Simulation summary

With DFT-LDA, we obtain for Ti4SbN2S (P-6m2) a density of electronic states g(E) within roughly 0.2 eV on either side of the Fermi level of 0.504 states/eV per atom.